Computed values

free-standing HfO2 slab (parent phase: polar orthorhombic Pca21, orientation: (011), cation layers: 8), polarization along c, per 37 Å² cell: 3 H2O on each side, 1 H⁺ removed from the positive side and added to the negative side | r2SCAN+rVV10 (remark: not checked against measurements) | out-of-plane distance between metal-ion layers 7 and 8, numbered from the positively poled face 1.701 Å
unsupported MgO(100) film (NaCl structure, Fm-3m, 8 cation layers), (2×2) cell, 2 HCl(ads)/35 Å² on each side | r2SCAN+rVV10 (remark: not checked against measurements; sensitive to the arrangement of H) | interlayer spacing between cation layers 7 and 8 (numbered from the surface with the higher vacuum level) 2.147 Å
free-standing (010) slab of nonpolar orthorhombic (Pbcn) Hf0.5Zr0.5O2 with 8 cation layers, indices based on a 4.9 × 5.7 × 5.2 Å unit cell, layered Hf/Zr ordering, bare surfaces | r2SCAN+rVV10 (remark: not checked against measurements) | interlayer spacing between cation layers 7 and 8 (numbered from the surface with the higher vacuum level) 2.774 Å
free-standing ZrO2 slab (parent phase: polar orthorhombic Pca21, orientation: (111), cation layers: 8), polarization along c, per 46 Å² cell: 4 H2O on each side, 1 H⁺ removed from the positive side and added to the negative side | r2SCAN+rVV10 (remark: not checked against measurements) | out-of-plane distance between metal-ion layers 7 and 8, numbered from the positively poled face 2.956 Å